Computed values

NaTlO2 (I41/amd)
functional: HSE06
volume: 13.5 A^3/atom

SnGeSe₄ (C2/c, monoclinic)
functional: r2SCAN+D3(BJ)
volume: 24.6 A^3/atom

AuSn2Sb (R-3m)
functional: r2SCAN
volume: 25.8 A^3/atom

Zn₃Cd₃Te₄Se₂ (Cm, monoclinic)
functional: HSE06
volume: 30.0 A^3/atom